DFT results

| formula | space group | theory | remark | energy of mixing ΔE_mix (reference states: CoCu₄ and CoFe₄, both in space group R3̄m) [meV per atom] |
|---|---|---|---|---|
| CoFe₂Cu₂ | P2/m | PET-OMat-S (machine-learned potential) | doubtful: the cell and its end members may not have kept one structure | 45.69 |